First-principles data

AlBa2CuF9 in P21, #4 by r2SCAN shifted to the HSE06 gap → absorption threshold for vertical transitions at α = 1 μm⁻¹ 4.38 eV, calculated blueshift of the absorption onset from the bandgap 0.07 eV, absorption threshold for vertical transitions at α = 10 μm⁻¹ 4.39 eV, direct-transition absorption coefficient α(589 nm) 0.00 per μm, limiting efficiency of a 0.5-micrometre-thick solar cell based on the direct absorption spectrum 0.0 %